Computed values

When AgMnF6 (No. 148) (on the lattice of ReAgF6) is calculated with r2SCAN, the mean nearest-neighbor separation is 1.879 Å and the mean bond length between the Mn site and its 6 nearest neighbours is 1.828 Å.

When NiCu2Fe5 (No. 166) (on the lattice of Ru5Cu2Ni) is calculated with PBEsol, the mean nearest-neighbor separation is 2.528 Å and the average first-shell bond length around the Fe site is 2.665 Å.

When Nb2Y5O12 (No. 12) (+2% biaxial strain in the (001) plane, other dimensions held) is calculated with r2SCAN, the mean nearest-neighbor separation is 2.146 Å, the minimum distance from Y to its nearest neighbors is 2.273 Å and the distance from yttrium to the furthest atom in its first coordination sphere is 2.468 Å.

We ran r2SCAN on InFe6Ge (No. 123) (on the lattice of Fe6AlGe) and found that its mean nearest-neighbor separation is 2.537 Å and its mean bond length between the In site and its 12 nearest neighbours is 2.620 Å.